First-principles data

Formula; Space group; System; Functional; Remark; Result; experimental value
trigonal BiCa₂Cl; P3m1; in the Ca₂SbCl lattice; PBEsol; -; calculated energy gap 0.86 eV; -
hexagonal close-packed aluminum; -; -; r²SCAN+rVV10; -; "DOS within ~0.2 eV of EF 0.380 states/eV per atom; mean carrier speed at the Fermi energy 15.27 10⁵ m/s"; -
TiHfCN; P4/mmm; +1% biaxial strain in the (001) plane; PET-OMat-S (machine-learned potential); without LO-TO splitting; top zone-centre optical mode 590 cm⁻¹; -
manganese(II) bromide (MnBr₂); -; 2D slab; PBEsol; -; calculated energy gap 1.30 eV; -
CaSrHfTiO6; Pmm2; -; PBEsol; -; "mass per unit volume 5.795 g/cm³; nearest-neighbor distance averaged over all atoms 2.030 Å; a-axis length 5.568 Å; b 5.578 Å; average distance from the Ca site to its 12 nearest neighbors 2.834 Å"; -
orthorhombic AuLiO; Fddd; 15 GPa; PBE; -; average volume per atom 11.4 A^3/atom; -
AgAl; P-6m2; +2.4% uniaxial strain along [0001]; PBEsol; doubtful; "DOS within ~0.2 eV of EF 0.271 states/eV per atom; energy relative to the unstrained structure 3.940 meV per atom"; -
Ga5AlSb6; P3m1; at 3 GPa; r2SCAN; -; ΔV/V -4.811 %; -
ScInN2; R-3m; -; PBEsol; -; static dielectric constant 42.6; -
TiMo2PtS8; P3m1; -; LDA; -; calculated energy gap 0.00 eV; -
FeMn2Sn2; Pnma; -; PBE; -; highest spin moment of any atom 2.760 μ_B; -
trigonal AuSbAsCl; P3m1; -; LDA; -; average volume per atom 21.8 A^3/atom; -
hexagonal CdAu₂Ni₂Ge; P6̄m2; -; MACE-MPA-0 (machine-learned potential); -; enthalpy of formation 0.03 eV per atom; -
Mn6CuAlC2; P4/mmm; -; r2SCAN; doubtful; average volume per atom 12.3 A^3/atom; -
PbMgSSe; P3m1; -; PBE; -; electron effective mass 0.75 m0; -
SiGe; Imm2; +0.8% uniaxial strain along [100]; PW91; -; hole effective mass mh* harmonically averaged over directions 0.150 m0; -
rhombohedral AlYN₂; R3̄m; -; PBEsol; -; "single-crystal elastic constant C13 97.50 GPa; single-crystal elastic constant C33 417.9 GPa; single-crystal elastic constant C44 107.0 GPa"; -
α-sodium cobalt oxide; -; 20 GPa; MACE-MPA-0 (machine-learned potential); -; average volume per atom 8.8 A^3/atom; -
orthorhombic Sn₃Cu₁₂Sb; Pmm2; biaxially strained by -0.75% in the (001) plane; PET-OMat-S (machine-learned potential); -; average volume per atom 14.5 A^3/atom; -
rhombohedral NbTaLi₂O₆; R3; +1.6% uniaxial deformation along [0001], cell otherwise fixed; PBEsol; -; calculated minimum direct band gap 3.397 eV; -
LaAl2GaO6; R3; -; PBEsol; -; "hole effective mass mh* harmonically averaged over directions 2.066 m0; modulus of rigidity (Hill average) 90.35 GPa; VRH Young's modulus 233.7 GPa; single-crystal elastic constant C11 342.3 GPa; single-crystal elastic constant C12 139.6 GPa"; -
monoclinic Al₆P₂As₃Sb; Cm; -; PET-MAD-S 1.6 (machine-learned potential); without LO-TO splitting; top zone-centre optical mode 397 cm⁻¹; -
orthorhombic ZrAl₂PbO₆; Imm2; -; SevenNet-l3i5 (machine-learned potential); -; average volume per atom 10.8 A^3/atom; -
tetragonal NiCoIr₁₀Mg₄B₄; P4/m; biaxially strained by -2.4% in the (001) plane; PBEsol; -; net magnetic moment μ 0.10 μB/atom; -
L12 InPt₃; -; -; r²SCAN+rVV10; -; calculated energy gap 0.00 eV; band gap = 0 eV (Cu3Au type, a metal, no gap)
cubic GaCa₃; Fm3̄m; 6 GPa; LDA; -; average volume per atom 23.9 A^3/atom; -
cubic Zn₁₂GdBe; Fm3̄c; -; PBE+U; -; highest spin moment of any atom 6.950 μ_B; -
orthorhombic vanadium pentoxide (V₂O₅); Pmm2; -; LDA; -; DOS within ~0.4 eV of EF 0.166 states/eV per atom; -
SrBaZr2O6; P4/mmm; -; SCAN; -; calculated energy gap 3.78 eV; -
perovskite cesium cadmium fluoride; -; biaxially strained by +2% in the (001) plane; HSE06@PBE; -; calculated minimum direct band gap 6.529 eV; -
orthorhombic Mo₂ZrHfSi₂; Pmc2₁; -; PBEsol; -; average volume per atom 16.3 A^3/atom; -
orthorhombic AlB₃N₄; Imm2; 2 GPa; r2SCAN; -; calculated energy gap 2.72 eV; -